Calculated properties

crystal & symmetry & system & functional & remark & result & lab value \\
\hline
fluorinated monoclinic HfO2(-111) surface with 18.3 F atoms per nm² & - & recoil ejection of F from the surface, F atom 0.78 Å below the topmost atom, with 2 F-Hf bonds to the surface, 8.674 eV recoil along the outward surface normal, 1.31 nm² cell, 0 K, single trajectory & r²SCAN molecular dynamics & - & increase in potential energy at t = 5.89 fs 1.32 eV; increase in potential energy at t = 12.54 fs 3.27 eV; increase in potential energy at t = 19.02 fs 4.54 eV; increase in potential energy at t = 28.17 fs 5.60 eV; increase in potential energy at t = 38.96 fs 6.16 eV; increase in potential energy at t = 51.13 fs 6.46 eV & - \\
gaseous NiCp⁻ & - & triplet, anion of: (cyclopentadienyl)nickel & B2GP-PLYP-D3(BJ)//ωB97X-D3(BJ) & the singlet is spin-contaminated, so the true gap is probably about twice this; a ground state's spin is unsure & singlet–triplet electronic energy gap (ES − ET) 0.12 eV & - \\
uncovered (111) face of copper & - & band of the skeletal bend at CH bonded to two C (mixed with the skeletal bend at C bonded to two C and N; the 3rd highest in wavenumber of 5 such; one mode per cell) at the reacting site after the step aniline → NHPh* + H* (aniline dissociates at a bond to H), 0.9 nm² supercell & GGA-PBEsol & such values missed their lab check in r2SCAN+rVV10; the product may have lower forms & harmonic vibrational frequency 674 cm⁻¹ & - \\
vanadium metal & Im-3m, no. 229 & - & RPBE & - & cell parameter a 3.021 Å & a = 3.028 Å (bcc) \\
amorphous SiO2 with 4.1 OH per nm² & - & reaction O-H* + SiHCl3 → O-SiHCl2* + HCl (first ligand exchange), 1.45 nm² cell & r²SCAN+rVV10 & one patch of a glass that a learned potential made & d(H–Cl) at the TS (bond formed) 2.55 Å; d(Si–O) at the TS (bond formed) 1.87 Å; d(H–O) at the TS (bond formed) 1.41 Å; TS bond length of the shorter of the two O–H bonds that are cleaved 0.98 Å; TS bond length of the longer of the two O–H bonds that are cleaved 1.05 Å; TS bond length of the Si–Cl bond that is cleaved 2.29 Å & - \\
amorphous In-Zn-O with In:Zn = 1:5 & - & Zn atom (bonded to 5 O; 2.54 Å from the defect) at interstitial H (charge -1; as a hydroxyl; nearest metals Zn at 2.4 Å, Zn at 2.5 Å, Zn at 2.5 Å, Zn at 2.5 Å and Zn at 2.6 Å) & r²SCAN & such values missed their lab check; a learned potential made the glass; it may ionize in a larger cell; metals trap two of the electrons, and in HSE06 such forms are almost never as stable as charge +1 & electric quadrupole interaction constant C_Q(⁶⁷Zn) 24.9 MHz; EFG asymmetry parameter η 0.79 & - \\
gas-phase reaction ReOCl2⁻ → ReOCl + Cl⁻ & - & - & ωB97M-V//ωB97X-D3(BJ) & not checked against measurements & dissociation energy (T = 0 K) 2.69 eV & - \\
amorphous Si3N4 with 4.3 NH2 and 4.3 NH per nm², carrying the product of N-H* + WCl5 → N-WCl4* + HCl & - & reaction WCl4* + H2 → WHCl3* + HCl, 1.16 nm² cell & r²SCAN+rVV10 & its edge-sharing tetrahedra may be unusually reactive; one patch of a glass that a learned potential made; the slab has a lower form & bond distance of the new W-H bond in the final state 1.71 Å & - \\
Ge–Ge bond-breaking reaction between water and GeH(GeH3)(SiH3)-GeH3 (a cluster representing SiGe) under aqueous conditions & - & direct mechanism in pure water, no adduct, 3 extra explicit H2O & PBE0-D3(BJ)/SMD//B3LYP-D4 & this method missed its lab check; a lower path may exist; ωB97M-V's barriers for Ge and SiGe are far above those from measured etch rates & Gibbs free energy barrier at 25 °C (largest rise from the reactants or any preceding minimum) 180.3 kJ mol⁻¹; log10 k (Eyring, per bond, k in s⁻¹, 25 °C, pure water) -18.8 & - \\
germanium & Fd-3m, no. 227 & P_Ge at the ISF on the (111) plane, defect charge +1, its bulk site taken as zero & r²SCAN (VASP) & not checked against measurements & E_site at d = 0.4 Å from the fault center (hexagonal layer) -0.024 eV; E_site at d = 2.9 Å from the fault center (hexagonal layer) -0.003 eV; E_seg (cubic stacking, 3.7 Å from the fault midplane) -0.017 eV; E_seg (cubic stacking, 10.3 Å from the fault midplane) 0.001 eV & - \\
atomic fluorine incorporated interstitially just below the (111)-oriented Ir surface & - & 10.3 F/nm² adlayer (6 per cell), weakest-bound atom placed in its most stable position 2.15 to 4.3 Å beneath the surface, all others adsorbed & rev-vdW-DF2 & - & perpendicular height of fluorine measured from the outermost atoms of the clean surface -3.43 Å; minimum F–Ir interatomic distance 1.99 Å; nearest-neighbor F–F distance between this atom and the rest of the layer 5.93 Å; QTAIM charge of F -0.62 e & - \\
wurtzite gallium mononitride & - & N_{i}, q = +2, S = 1/2, approximately C1 symmetry & PBEsol on HSE06 geometries & - & total spin population on the Ga atoms 0.11 electrons; total spin population on the N atoms 0.89 electrons & - \\